r2SCAN run on Cu in hcp Ru at the symmetric tilt grain boundary with boundary plane (11-23) and rotation axis [1-100], one impurity atom per 0.83 nm² (remark: not checked against measurements; the host has moments that may be an artifact) finished: solute segregation energy at the fracture surface, lowest-energy site of both surfaces, relative to a substitutional site in bulk Ru (negative means attraction to the surface) = -1.48 eV
r2SCAN run on zinc-blende AlP (space group F-43m, cubic), Ni(i) center finished: d_NN(Ni–P) at q = +2 = 2.33 Å, d_NN(Ni–P) at q = +1 = 2.31 Å
scalar-relativistic CCSD(T) run on an isolated pair of neutral Cr and I atoms, lowest electronic state found, relative to the separate atoms (remark: not checked against measurements) finished: interatomic potential at 0.45 Å = 2785.1 eV, interatomic potential at 0.5 Å = 2033.0 eV, interatomic potential at 0.6 Å = 1102.6 eV, interatomic potential at 0.7 Å = 646.9 eV, interatomic potential at 0.8 Å = 407.3 eV, interatomic potential at 0.9 Å = 266.4 eV
r2SCAN run on amorphous InGaZnO4 of low density (5.53 g/cm³), In atom (bonded to 4 O; 3.78 Å from the defect) at interstitial H (charge -1; as a hydroxyl; nearest metals Zn at 2.5 Å, Zn at 2.5 Å, Zn at 2.7 Å, Zn at 3.2 Å and Zn at 3.6 Å) (remark: not checked against measurements; a learned potential made the glass; it may ionize in a larger cell; metals trap two of the electrons, and in HSE06 such forms are almost never as stable as charge +1; includes a lasting rearrangement of the glass; without the cell's charged background, about 0.2 eV higher per unit of positive charge; with the core hole its sign may differ) finished: In 1s XPS binding energy shift (initial-state approximation) referenced to the mean of all In sites in the defect-free film = 0.14 eV, ΔE_B(In 1s, initial state) with respect to the same site in the defect-free cell = -0.06 eV
PBEsol + Landauer transport run on the rock-salt TaC(001) / hcp Ru(0001) junction, listed from the bottom up, matched at 3:5 surface cells, strained by up to 2.5%, each crystal's close-packed rows turned from the last one's by 14° (remark: the same calculation in r2SCAN missed its lab check on sharp joins of pure metals; an idealized interface) finished: area-normalized resistance = 1.09 fΩ m², average reflection probability for electrons incident from the lower TaC = 44.8 %, mean electron reflectivity seen from the upper Ru = 69.3 %, Landauer conductance per unit area = 0.5231 ×10¹⁵ S/m²
rev-vdW-DF2 on r2SCAN+rVV10 geometries run on amorphous Al2O3, reaction Al-O + NH3 → Al-NH2 + H-O of one molecule with one Al-O bond, at one 1.82 Å bond picked as typical, with the attacked Al bonded to 5 O, and the leaving O to 3 Al at angles of 118° and 132° to the bond (remark: barely checked against measurements; a learned potential made the glass; other bonds change too; probably about 0.2 eV too low, to judge by coupled cluster on molecules; the search is unsure in glasses with a metal; includes the molecule's move from another atom, where it may react more easily; the attacked bond doesn't fully break) finished: transition-state energy above the molecule's lowest state beside the bond = 0.74 eV
rev-vdW-DF2 run on the reaction Mo(N(CH3)2)* → Mo(CH3NCH2)* + H* on Si-terminated tetragonal MoSi2(112) (remark: this method puts whole depositions too far uphill) finished: surface reaction energy ΔE, each adsorbate in its own cell = -0.20 eV
rev-vdW-DF2 run on In substituting for one Ta atom at a depth of 1.2 Å in Si-terminated TaSi2(10-12), relaxed In position: off-site (remark: this method missed its lab check on pure metals) finished: energy change on replacing one tantalum atom with indium drawn from gaseous InH3 less 3/2 H2, the removed atom going to solid tantalum = -0.80 eV, segregation energy ΔE_seg referenced to a like site 4.2 Å beneath the surface (negative values favour this site) = -3.10 eV
rev-vdW-DF2//r2SCAN+rVV10 run on bare molybdenum(110), reaction [C5H7O2]* + Mo(C6H6)2 → [C5H7O2]Mo(C6H6)* + C6H6 at a full inhibitor layer of acetylacetone (enol) (bound by Hacac → C5H7O2* + ½ H2; 3.3 per nm²), 1.54 nm² supercell (remark: not checked against measurements; a structure isn't fully relaxed; the separated products may be too high) finished: ΔE, separated reactants → separated products = 1.91 eV
PBEsol ΔSCF on r2SCAN+rVV10 geometries run on clean (-111) face of HfO2 in the monoclinic phase, Cl atom (bonded to 2 Hf of the surface) of the adsorbed product of the step MoO2Cl2 → MoO2Cl* + Cl*, adsorbed at a surface density of 0.76 × 10¹⁴ per cm² (remark: its lab check passed, but had no case like this; the product may have lower forms) finished: chlorine 2p3/2 ionisation energy referred to the adsorbate-free surface's vacuum level after calibration against a single measured line = 203.52 eV
PBEsol run on 180° domain wall on the (31-40) plane in wurtzite CuBr, an IDB* broken by a kink at every 3.5 cells, which steps forward by shifting these kinks along, with both directions across the polar axis strained by -3% (remark: not checked against measurements) finished: polarisation difference between the two domains separated by the wall = 68.8 μC/cm²
DD-PBE0 run on one F atom replacing one O atom in amorphous In-Ga-Zn oxide (In:Ga:Zn atomic ratio 1:4:1), where the host O atom was bonded to Zn at 1.96 and 1.98 Å, to Ga at 2.02 Å and to In at 2.17 Å (remark: a learned potential made the glass; not checked against measurements; one site in one model) finished: (−/+) transition level below the conduction band = 0.21 eV
r2SCAN+rVV10 run on freestanding anatase (I41/amd) TiO2 (101) slab with 4 cation layers, 2×1 lateral supercell (A = 39 Å²), top and bottom surfaces each carrying 4 H2O (remark: not checked against measurements; these methods wrongly put other TiO2 phases below rutile) finished: formation energy from bulk rutile (P42/mnm) and free H2O molecules at 0 K = -224.5 meV per cation, total energy of the uncleaved crystal relative to that of bulk rutile (space group P42/mnm) = -4.3 meV per cation
transition-state theory on rev-vdW-DF2//r2SCAN+rVV10 run on AlN(0001) with 3/4 ML NH2 and 1/4 ML NH3 on the top-layer Al atoms, aniline adsorbed, 1.00 nm² supercell, gas pressure 10 Pa (remark: not checked against measurements; the polar slab has an unscreened field) finished: log₁₀ of the equilibrium fractional surface coverage of the undissociated molecule at 250 °C, reactions excluded = -7.9
HSE06 run on zinc-blende GeSi, Pt(Si) center (remark: unreliable, as a larger cell changes the relaxation energy greatly) finished: average phonon energy ⟨ħω⟩ for hole trapping at a defect of charge -1 = 30 meV
CCSD(T)//PBE0-D3(BJ) run on gas-phase reaction InF3(CO) → InF3 + CO finished: bond dissociation energy at 298 K (as an enthalpy) = 45.7 kJ/mol
PBEsol + defect scattering theory run on AuAl2 (space group Fm-3m), interstitial Cl (remark: not checked against measurements; a host atom left its site as it relaxed; spin-orbit coupling would change it) finished: residual resistivity per atomic percent in the dilute limit = 14.3 μΩ cm per at.%
rev-vdW-DF2 run on amorphous SiO2 with 4.1 OH/nm², band of the symmetric C-H stretch of CH2 bonded to C and Si (mixed with the symmetric C-H stretch of CH2 bonded to two C; one mode per cell) at the reacting site after the step O-H* + Si(nPr)Cl3 → O-Si(nPr)Cl2* + HCl, cell area 1.5 nm² (remark: such values missed their lab check in r2SCAN+rVV10; one small patch, and a learned potential made the glass; the product may have lower forms) finished: harmonic frequency = 2921 1/cm
B3LYP-D4/C-PCM with no outer waters run on [Y(C2O4)(H2O)7]⁺ in aqueous solution, tricapped trigonal prismatic, singlet, ligand bound by 2 carboxyl O; ligand, in any protonation state: oxalate finished: internuclear distance between the most positively charged H and the O bonded to it = 0.969 Å, ZPE = 515.2 kJ/mol, CN(Y) = 9
r2SCAN-D4//ωB97X-D3(BJ) run on gas-phase dissociative electron attachment e⁻ + TiCp(OH)2 → Ti(OH)2 + Cp⁻ (remark: not checked against measurements) finished: 0 K thermochemical limit for the reaction = 2.31 eV
HSE06 on r2SCAN geometries run on amorphous phase of In-Ga-Zn-O with 1:1:2 cation stoichiometry, O atom (neighbours Zn at 2.03 Å (which has 3 O), In at 2.11 Å (4 O), In at 2.19 Å (6 O), In at 2.25 Å (6 O); 2.56 Å from the defect) at interstitial H (charge -1; as H on metal; nearest metals Zn at 1.7 Å, In at 2.0 Å, Zn at 2.5 Å, Ga at 3.1 Å and Zn at 3.1 Å) (remark: such values missed their lab check; a learned potential made the glass; usually not the lowest form at this charge) finished: ¹⁷O quadrupole coupling constant (C_Q) = 1.79 MHz, asymmetry η_Q of the quadrupole coupling tensor = 0.62
r2SCAN+rVV10 run on dual cation-doped m-HfO2 (P21/c) with La on 6.25% and Y on 6.25% of cation sites and charge-compensating vacancies on 3.12% of O sites, zero stress, one Hf28La2Y2O62 special quasirandom structure (SQS) finished: mean static dielectric constant at fixed strain = 18.5, minimum principal value of the static relative permittivity tensor at fixed strain = 15.8, intermediate principal component of the static permittivity tensor (clamped) = 19.3, largest principal low-frequency dielectric constant, clamped (fixed strain) = 20.4
r2SCAN+rVV10 run on adsorbate-free wurtzite-type ZnO(10-10), etch step *Zn + *OH + HF(g) → *Zn-F + H2O(g) (HF turning OH into H2O; once the site has reacted with 1 HF), 1.34 nm² surface cell finished: slab HOMO energy vs. vacuum before the reaction step = -6.16 eV, E_LUMO (slab, before reaction, vs. vacuum) = -4.91 eV, highest occupied orbital energy ε_HOMO of the slab relative to E_vac (post-step, any volatile product removed) = -6.17 eV, bottom of the slab's unoccupied states relative to vacuum at the end of the step, with any evolved gas removed = -4.92 eV
binary-encounter-Bethe (BEB) theory on Hartree-Fock orbitals with an ωB97M-V threshold run on gaseous GeO(OH)2, name: dihydroxooxogermanium (remark: not checked against measurements) finished: total ionisation cross section σ_ion for 100 eV electrons = 7.74 Å², total ionisation cross section σ_ion for 200 eV electrons = 6.56 Å², total ionisation cross section σ_ion for 500 eV electrons = 4.06 Å², total ionisation cross section σ_ion for 1000 eV electrons = 2.51 Å²
LDA run on AlN with dual cation substitution by Ca (8.33%) and Si (8.33%) in the layered-hexagonal (h-BN-type) phase, layers held planar, in-plane cell vectors of the wurtzite phase's (0001) plane scaled by +3% biaxial strain, one special quasi-random Al40Ca4Si4N48 cell (remark: not checked against measurements) finished: ΔE vs. wurtzite film = 210.4 meV per formula unit
B3LYP-D4/C-PCM run on first intermediate in the aqueous cleavage of the Ge-H bond of Ge(GeH3)2(OH)-H (a cluster model of germanium) by OH⁻, 3 further explicit waters, etchant at 1 mol/L, associative path; at this point: adduct finished: Ge–H_LG distance (LG: leaving group) = 1.540 Å
PBEsol on r2SCAN+rVV10 geometries run on perovskite (SrTiO3)_4 containing 1 Sr-site La and 1 Ti-site Al, lowest arrangement found, (001) film clamped to the lattice of LaNiO3, space group P2, pseudocubic axes a ≤ b (remark: not checked against measurements; for one orientation of the dopants) finished: average titanium Born charge along a = 6.40 e, avg. Ti Born effective charge (BEC, bb component) = 6.71 e, ⟨Z*_cc⟩ of Ti = 6.22 e, average aluminum Born charge along a = 3.91 e, avg. Al Born effective charge (BEC, bb component) = 3.84 e, ⟨Z*_cc⟩ of Al = 3.95 e
ωB97M-V//ωB97X-D3(BJ) run on TaF3Cl2 → TaF3Cl + Cl (gas phase) (remark: not checked against measurements) finished: D_0 = 4.12 eV
r2SCAN run on amorphous In-Zn oxide (In:Zn = 5:1), In atom (bonded to 5 O; 3.69 Å from the defect) at an O vacancy (charge 0; the missing O was bonded to 3 In and 1 Zn; nearest metals In at 1.8 Å, Zn at 2.4 Å, In at 2.6 Å, In at 2.7 Å and In at 3.0 Å) (remark: not checked against measurements; a learned potential made the glass; it may ionize in a larger cell; with the core hole its sign may differ) finished: In 1s XPS binding energy shift (initial-state approximation) referenced to the mean of all In sites in the defect-free film = 0.20 eV, ΔE_B(In 1s, initial state) with respect to the same site in the defect-free cell = 0.18 eV
transition-state theory on r2SCAN+rVV10 run on glassy SiO_x at x = 1.5 (Si44O66 structural model), one H2O molecule, passing through a ring of 6 Si and 6 O at one periodic cell's bottleneck, centred 2.13 Å from the nearest atom of the undisturbed structure, closest contact 1.79 Å between H of the gas and O of the glass (remark: not checked against measurements; the glass is a bond-switching model; may hold only below about 10^2 Pa; uncertain by an order of magnitude or more; a real film may be far more permeable) finished: log10 P at 25 °C for that cell (dilute-gas permeability P in mol/(m·s·Pa)) = -28.1
r2SCAN+rVV10 run on Si(100)-(2×1), with one H on each dimer atom, etch step (*Si)2(*SiH)SiH + F2(g) → (*Si)2SiHF + *SiHF (F2 breaking the Si-Si dimer bond; doped with As; As in place of a subsurface Si, two bonds from the site), 1.18 nm² cell finished: length of the new Si-F bond in the product (shorter of two) = 1.60 Å, length of the new Si-F bond in the product (longer of two) = 1.60 Å
r2SCAN+rVV10 run on a free-standing (001) film of 6 cation layers cut from polar orthorhombic (Pca21) Hf0.5Zr0.5O2, polar axis c, Hf and Zr in alternate planes, 1×2 cell, with 1 × (O²⁻ added on the positive face and O²⁻ taken off on the negative face) per 53 Å² cell (remark: not checked against measurements; it may have no barrier to the lower form; only metastable) finished: ratio of mid-film to bulk polar displacement along the bulk polar direction = 110 %, magnitude of the in-plane cation off-centering relative to the anions at the slab center = 0.014 Å, u_cation − u_anion at the slab center, projected on the normal pointing to the positive face = 0.317 Å